Calculated properties

DFT-r2SCAN gives CaYZnGa in F-43m a CIE L* of 79, a color coordinate a* of -3, a CIELAB yellow-blue coordinate b* of -5 and a CIE 1976 a,b chroma of 6.

DFT-r2SCAN gives monoclinic La₂V₂N₅ in C2/m a CIE L* of 62, a color coordinate a* of -2, a CIELAB yellow-blue coordinate b* of -7 and a CIE 1976 a,b chroma of 7.